{"formula": "scandium vanadium oxide (Sc3VO6)", "sg": "#148", "xc": "r2SCAN+U", "formation energy [eV/atom]": -3.59}
{"formula": "C6H3O4N2Cl", "sg": "#14", "xc": "diffusion Monte Carlo on cohesion (with LDA's fixed nodes)", "cohesive energy by diffusion Monte Carlo [eV per atom]": 4.67}
{"formula": "InAl(BO3)2", "sg": "#148", "case": "(01-12) surface", "xc": "r²SCAN", "surface energy [J/m2]": 1.25}
{"formula": "perovskite CaHfO3", "xc": "HSE", "calculated least direct gap [eV]": 6.15, "density [g/cm³]": 6.96, "energy above competing phases [meV/atom]": -34}
{"formula": "tantalum beryllium silicide (Ta2BeSi)", "sg": "#11", "xc": "r²SCAN", "formation energy [eV/atom]": -0.61}
{"formula": "Zr5Co4Ni intermetallic", "sg": "#123", "xc": "r²SCAN", "largest atomic moment [μB]": 1.54, "magnetisation [T]": 0.00, "size of the spin polarisation at Fermi level [%]": 0.00, "lead of parallel spins over the best other order [meV per magnetic atom]": -7}
{"formula": "Ca(OH)Cl", "sg": "#186", "xc": "HSE", "calculated band gap [eV]": 6.90}
{"formula": "SiAs4Se8", "sg": "#81", "case": "scheme: MBD, parts: layers", "xc": "HSE06+MBD (on r2SCAN+rVV10's structures)", "exfoliation energy in HSE06+MBD [meV/Å²]": 10.2}
{"formula": "BaNb2O3(AsO4)2", "sg": "R-3m", "xc": "GW (G0W0@HSE06)", "calculated band gap [eV]": 4.62}
{"formula": "sodium cobalt boride (NaCo4B4)", "sg": "#86", "xc": "r²SCAN", "magnetic moment [μB/atom]": 0.00}
{"formula": "Na2MgGeO4", "sg": "I-4", "xc": "r²SCAN", "volume [Å³/atom]": 13.1}
{"formula": "V2CP MAX phase", "sg": "P63/mmc", "xc": "r²SCAN", "formation energy [eV/atom]": -0.78}